Simulation summary

1. amorphous In2O3 (a-In2O3), O atom (bonded to 4 In; 3.54 Å from the defect) at interstitial H (charge -1; as a hydroxyl; nearest metals In at 2.7 Å, In at 2.7 Å, In at 2.8 Å, In at 3.0 Å and In at 3.1 Å): r²SCAN (remark: not checked against measurements; a learned potential made the glass; it may ionize in a larger cell; metals trap two of the electrons, and in HSE06 such forms are almost never as stable as charge +1; without the cell's charged background, about 0.2 eV higher per unit of positive charge; with the core hole its sign may differ) initial-state ΔBE(O 1s) vs. the O mean in the defect-free film -0.09 eV, O 1s binding energy shift in the initial-state approximation, relative to the same atom without the defect -0.06 eV
2. a-In–Ga–Zn–O with cation ratio In:Ga:Zn = 2:2:1, O atom (bonded to 3 In and 1 Zn; 3.22 Å from the defect) at interstitial H (charge -1; as H on metal; nearest metals Ga at 1.8 Å, Zn at 1.9 Å, In at 2.0 Å, Ga at 3.3 Å and Zn at 3.7 Å): r²SCAN (remark: not checked against measurements; a learned potential made the glass; usually not the lowest form at this charge; without the cell's charged background, about 0.2 eV higher per unit of positive charge; with the core hole its sign may differ) initial-state ΔBE(O 1s) vs. the O mean in the defect-free film -0.32 eV, O 1s binding energy shift in the initial-state approximation, relative to the same atom without the defect 0.26 eV
3. amorphous Ga2O3, O atom (bonded to 3 Ga; 1.99 Å from the defect) at interstitial H (charge +1; as a hydroxyl; nearest metals Ga at 2.5 Å, Ga at 2.7 Å, Ga at 2.8 Å, Ga at 2.8 Å and Ga at 2.8 Å): r²SCAN (remark: not checked against measurements; a learned potential made the glass; without the cell's charged background, about 0.2 eV higher per unit of positive charge; with the core hole its sign may differ) initial-state ΔBE(O 1s) vs. the O mean in the defect-free film 0.32 eV, O 1s binding energy shift in the initial-state approximation, relative to the same atom without the defect 0.30 eV
4. a-InGaZnO4 (cooling rate 270 K/ps), O atom (bonded to 1 Ga and 2 Zn; 2.70 Å from the defect) at an O vacancy (charge +2; the missing O was bonded to 1 In, 1 Ga and 1 Zn; nearest metals Zn at 2.0 Å, In at 2.3 Å, Ga at 2.5 Å, Zn at 3.1 Å and In at 3.3 Å): r²SCAN (remark: not checked against measurements; a learned potential made the glass; without the cell's charged background, about 0.2 eV higher per unit of positive charge; with the core hole its sign may differ) initial-state ΔBE(O 1s) vs. the O mean in the defect-free film -0.16 eV, O 1s binding energy shift in the initial-state approximation, relative to the same atom without the defect 0.25 eV
5. amorphous Ga-Zn oxide (Ga:Zn = 2:1), O atom (bonded to 2 Ga and 1 Zn; 2.97 Å from the defect) at an O vacancy holding one H (charge +1; as H on metal; the missing O was bonded to 3 Ga; nearest metals Ga at 1.8 Å, Ga at 2.0 Å, Ga at 2.3 Å, Zn at 3.2 Å and Ga at 3.3 Å): r²SCAN (remark: not checked against measurements; a learned potential made the glass; without the cell's charged background, about 0.2 eV higher per unit of positive charge; with the core hole its sign may differ) initial-state ΔBE(O 1s) vs. the O mean in the defect-free film 0.16 eV, O 1s binding energy shift in the initial-state approximation, relative to the same atom without the defect 0.16 eV
6. amorphous indium zinc oxide with an atomic In:Zn ratio of 1:3, O atom (bonded to 2 In and 2 Zn; 2.91 Å from the defect) at an O vacancy holding two H (charge 0; as two H on metals; the missing O was bonded to 2 In and 2 Zn; nearest metals Zn at 1.9 Å, Zn at 2.3 Å, In at 2.4 Å, In at 2.6 Å and Zn at 2.7 Å): r²SCAN (remark: not checked against measurements; a learned potential made the glass; includes a lasting rearrangement of the glass; with the core hole its sign may differ) initial-state ΔBE(O 1s) vs. the O mean in the defect-free film -0.18 eV, O 1s binding energy shift in the initial-state approximation, relative to the same atom without the defect -0.09 eV
7. a-In–Ga–Zn–O with cation ratio In:Ga:Zn = 10:1:1, O atom (neighbours Zn at 1.92 Å (which has 4 O), In at 2.07 Å (6 O), In at 2.11 Å (6 O)), sample 3, generated by quenching, no defect introduced: r²SCAN (remark: not checked against measurements; a learned potential made the glass) initial-state ΔBE(O 1s) vs. the O mean in the defect-free film -0.51 eV
8. amorphous indium gallium oxide with an atomic In:Ga ratio of 3:1, O atom (bonded to 3 In; 3.29 Å from the defect) at an O vacancy (charge 0; the missing O was bonded to 3 In and 1 Ga; nearest metals Ga at 1.6 Å, In at 1.9 Å, In at 2.4 Å, In at 2.5 Å and In at 3.7 Å): r²SCAN (remark: not checked against measurements; a learned potential made the glass; with the core hole its sign may differ) initial-state ΔBE(O 1s) vs. the O mean in the defect-free film -0.03 eV, O 1s binding energy shift in the initial-state approximation, relative to the same atom without the defect 0.11 eV
9. a-In–Ga–Zn–O with cation ratio In:Ga:Zn = 2:1:1, O atom (of a hydroxyl; neighbours Zn at 2.05 Å (which has 4 O), In at 2.23 Å (6 O), In at 2.25 Å (6 O); H at 0.979 Å; 0.98 Å from the defect) at interstitial H (charge -1; as a hydroxyl; nearest metals In at 2.6 Å, Zn at 2.6 Å, In at 2.6 Å, In at 2.6 Å and Zn at 2.7 Å): r²SCAN (remark: not checked against measurements; a learned potential made the glass; it may ionize in a larger cell; metals trap two of the electrons, and in HSE06 such forms are almost never as stable as charge +1; without the cell's charged background, about 0.2 eV higher per unit of positive charge; with the core hole its sign may differ) initial-state ΔBE(O 1s) vs. the O mean in the defect-free film 0.83 eV, O 1s binding energy shift in the initial-state approximation, relative to the same atom without the defect 0.87 eV
10. a-In–Ga–Zn–O with cation ratio In:Ga:Zn = 5:1:3, O atom (bonded to 3 In and 1 Zn; 3.06 Å from the defect) at an O vacancy (charge 0; the missing O was bonded to 3 In; nearest metals In at 2.0 Å, Zn at 2.2 Å, In at 2.4 Å, In at 2.5 Å and In at 2.9 Å): r²SCAN (remark: not checked against measurements; a learned potential made the glass; the structure isn't a minimum in HSE06; it may ionize in a larger cell; with the core hole its sign may differ) initial-state ΔBE(O 1s) vs. the O mean in the defect-free film -0.24 eV, O 1s binding energy shift in the initial-state approximation, relative to the same atom without the defect -0.01 eV
11. a-In–Ga–Zn–O with cation ratio In:Ga:Zn = 1:1:2, O atom (bonded to 2 In, 1 Ga and 1 Zn; 3.23 Å from the defect) at interstitial H (charge -1; as a hydroxyl; nearest metals Ga at 2.5 Å, In at 2.7 Å, Ga at 2.8 Å, In at 3.0 Å and Zn at 3.1 Å): r²SCAN (remark: not checked against measurements; a learned potential made the glass; the structure isn't a minimum in HSE06; metals trap two of the electrons, and in HSE06 such forms are almost never as stable as charge +1; includes a lasting rearrangement of the glass; without the cell's charged background, about 0.2 eV higher per unit of positive charge; with the core hole its sign may differ) initial-state ΔBE(O 1s) vs. the O mean in the defect-free film 0.51 eV, O 1s binding energy shift in the initial-state approximation, relative to the same atom without the defect 0.26 eV
12. a-In–Ga–Zn–O with cation ratio In:Ga:Zn = 5:1:6, O atom (bonded to 1 In and 2 Zn; 3.95 Å from the defect) at interstitial H (charge +1; as a hydroxyl; nearest metals Zn at 2.6 Å, In at 2.7 Å, In at 2.7 Å, In at 2.9 Å and Zn at 2.9 Å): r²SCAN (remark: not checked against measurements; a learned potential made the glass; without the cell's charged background, about 0.2 eV higher per unit of positive charge; with the core hole its sign may differ) initial-state ΔBE(O 1s) vs. the O mean in the defect-free film 0.15 eV, O 1s binding energy shift in the initial-state approximation, relative to the same atom without the defect 0.09 eV
13. amorphous indium gallium oxide with an atomic In:Ga ratio of 1:1, O atom (bonded to 2 In and 1 Ga; 2.85 Å from the defect) at an O vacancy (charge 0; the missing O was bonded to 1 In and 2 Ga; nearest metals Ga at 1.4 Å, Ga at 1.6 Å, In at 2.6 Å, In at 3.8 Å and In at 3.9 Å): r²SCAN (remark: not checked against measurements; a learned potential made the glass; with the core hole its sign may differ) initial-state ΔBE(O 1s) vs. the O mean in the defect-free film -0.05 eV, O 1s binding energy shift in the initial-state approximation, relative to the same atom without the defect 0.23 eV
14. a-In–Ga–Zn–O with cation ratio In:Ga:Zn = 1:3:6, O atom (bonded to 1 In and 3 Zn; to 4 Zn without the defect; 3.83 Å from the defect) at an O vacancy holding two H (charge +2; as one H on metal and a hydroxyl; the missing O was bonded to 1 Ga and 3 Zn; nearest metals Ga at 1.8 Å, Zn at 2.1 Å, Zn at 2.3 Å, Zn at 2.8 Å and Zn at 3.3 Å): r²SCAN (remark: not checked against measurements; a learned potential made the glass; the structure isn't a minimum in HSE06; without the cell's charged background, about 0.2 eV higher per unit of positive charge; with the core hole its sign may differ) initial-state ΔBE(O 1s) vs. the O mean in the defect-free film -0.05 eV, O 1s binding energy shift in the initial-state approximation, relative to the same atom without the defect -0.01 eV
15. a-In–Ga–Zn–O with cation ratio In:Ga:Zn = 3:1:1, O atom (bonded to 3 In and 1 Ga; 3.85 Å from the defect) at an O vacancy holding two H (charge 0; as two H on metals; the missing O was bonded to 2 In and 2 Zn; nearest metals Zn at 1.9 Å, In at 2.2 Å, Zn at 2.5 Å, In at 2.5 Å and Zn at 3.0 Å): r²SCAN (remark: not checked against measurements; a learned potential made the glass; with the core hole its sign may differ) initial-state ΔBE(O 1s) vs. the O mean in the defect-free film 0.30 eV, O 1s binding energy shift in the initial-state approximation, relative to the same atom without the defect 0.02 eV
16. a-In–Ga–Zn–O with cation ratio In:Ga:Zn = 1:1:4, O atom (of a hydroxyl; neighbours Zn at 1.98 Å (which has 4 O), In at 2.06 Å (5 O); H at 0.985 Å; 0.99 Å from the defect) at interstitial H (charge +1; as a hydroxyl; nearest metals Zn at 2.3 Å, Ga at 2.5 Å, Zn at 2.5 Å, In at 2.6 Å and Zn at 2.9 Å): r²SCAN (remark: not checked against measurements; a learned potential made the glass; includes a lasting rearrangement of the glass; without the cell's charged background, about 0.2 eV higher per unit of positive charge; with the core hole its sign may differ) initial-state ΔBE(O 1s) vs. the O mean in the defect-free film 0.49 eV, O 1s binding energy shift in the initial-state approximation, relative to the same atom without the defect 0.70 eV
17. amorphous indium gallium oxide with an atomic In:Ga ratio of 2:1, O atom (bonded to 2 In and 1 Ga; 2.86 Å from the defect) at interstitial H (charge +1; as a hydroxyl; nearest metals Ga at 2.5 Å, Ga at 2.6 Å, In at 2.7 Å, In at 2.8 Å and In at 2.9 Å): r²SCAN (remark: not checked against measurements; a learned potential made the glass; without the cell's charged background, about 0.2 eV higher per unit of positive charge; with the core hole its sign may differ) initial-state ΔBE(O 1s) vs. the O mean in the defect-free film -0.46 eV, O 1s binding energy shift in the initial-state approximation, relative to the same atom without the defect -0.10 eV
18. amorphous indium gallium oxide with an atomic In:Ga ratio of 1:2, O atom (bonded to 2 In and 1 Ga; 3.00 Å from the defect) at interstitial H (charge -1; as a hydroxyl; nearest metals In at 2.4 Å, In at 2.7 Å, In at 2.7 Å, In at 2.8 Å and In at 3.0 Å): r²SCAN (remark: not checked against measurements; a learned potential made the glass; it may ionize in a larger cell; metals trap two of the electrons, and in HSE06 such forms are almost never as stable as charge +1; includes a lasting rearrangement of the glass; without the cell's charged background, about 0.2 eV higher per unit of positive charge; with the core hole its sign may differ) initial-state ΔBE(O 1s) vs. the O mean in the defect-free film 0.04 eV, O 1s binding energy shift in the initial-state approximation, relative to the same atom without the defect -0.04 eV
19. amorphous indium zinc oxide with an atomic In:Zn ratio of 1:5, O atom (bonded to 3 Zn; 2.86 Å from the defect) at an O vacancy holding one H (charge +1; as H on metal; the missing O was bonded to 4 Zn; nearest metals Zn at 2.0 Å, Zn at 2.1 Å, Zn at 2.2 Å, Zn at 2.6 Å and Zn at 3.6 Å): r²SCAN (remark: not checked against measurements; a learned potential made the glass; includes a lasting rearrangement of the glass; without the cell's charged background, about 0.2 eV higher per unit of positive charge; with the core hole its sign may differ) initial-state ΔBE(O 1s) vs. the O mean in the defect-free film -0.45 eV, O 1s binding energy shift in the initial-state approximation, relative to the same atom without the defect 0.29 eV
20. amorphous indium zinc oxide with an atomic In:Zn ratio of 5:1, O atom (bonded to 4 In; 3.10 Å from the defect) at interstitial H (charge +1; as a hydroxyl; nearest metals Zn at 2.2 Å, In at 2.5 Å, In at 2.5 Å, Zn at 2.7 Å and In at 2.8 Å): r²SCAN (remark: not checked against measurements; a learned potential made the glass; without the cell's charged background, about 0.2 eV higher per unit of positive charge; with the core hole its sign may differ) initial-state ΔBE(O 1s) vs. the O mean in the defect-free film 0.09 eV, O 1s binding energy shift in the initial-state approximation, relative to the same atom without the defect 0.04 eV
21. amorphous In-Ga-Zn oxide (In:Ga:Zn = 2:1:2), O atom (neighbours Ga at 1.82 Å (which has 4 O), Zn at 2.01 Å (4 O), In at 2.08 Å (4 O); 2.77 Å from the defect) at an O vacancy (charge +2; the missing O was bonded to 1 Ga and 3 Zn; nearest metals Ga at 2.1 Å, Zn at 2.2 Å, Zn at 2.3 Å, Zn at 2.7 Å and Zn at 3.2 Å): r²SCAN (remark: not checked against measurements; a learned potential made the glass; includes a lasting rearrangement of the glass; without the cell's charged background, about 0.2 eV higher per unit of positive charge; with the core hole its sign may differ) initial-state ΔBE(O 1s) vs. the O mean in the defect-free film 0.59 eV, O 1s binding energy shift in the initial-state approximation, relative to the same atom without the defect 0.67 eV
22. amorphous Ga-Zn oxide (Ga:Zn = 5:1), O atom (bonded to 2 Ga and 1 Zn; 3.78 Å from the defect) at interstitial H (charge +1; as a hydroxyl; nearest metals Ga at 2.5 Å, Ga at 2.5 Å, Zn at 2.6 Å, Zn at 2.9 Å and Ga at 3.1 Å): r²SCAN (remark: not checked against measurements; a learned potential made the glass; without the cell's charged background, about 0.2 eV higher per unit of positive charge; with the core hole its sign may differ) initial-state ΔBE(O 1s) vs. the O mean in the defect-free film 0.33 eV, O 1s binding energy shift in the initial-state approximation, relative to the same atom without the defect 0.39 eV